Calculated properties

Formula  Symmetry  System  Method  Remark  Result
Cr2AlVSe6  R3  on the lattice of Cr2AlNbSe6  GGA-PBE  doubtful  mean density of states in a window of roughly ±0.2 eV centred on E_F 0.135 states/eV per atom; DOS spin polarization near E_F 93.81 %
ordered InP0.75As0.25  Amm2  -2% uniaxial strain along [001]  MACE-MPA-0 (machine-learned potential)  -  strain energy per atom 1.494 meV atom⁻¹; stress along the uniaxial loading direction (positive for tension) -0.838 GPa